First-principles data

Q: What does a test of r2SCAN's magnetic order (no splitting calculated) give for Ca5V3O12 (space group Pnma) (remark: not an altermagnet)?
A: The mean altermagnetic splitting in HSE06 is 0.000 eV.

Q: What does a test of r2SCAN+U's magnetic order (no splitting calculated) give for Cu5MgO8 (space group I-4m2) (remark: not an altermagnet)?
A: The mean altermagnetic splitting in HSE06 is 0.000 eV.

Task: estimate the HSE06 hybrid DFT result for Li2VF5 (space group C2/c).
Answer: mean altermagnetic splitting in HSE06 0.011 eV

Task: estimate the a test of r2SCAN+U+rVV10's magnetic order (no splitting calculated) result for CoPO4 (cobalt(III) phosphate) (space group Cc) (remark: not an altermagnet).
Answer: mean altermagnetic splitting in HSE06 0.000 eV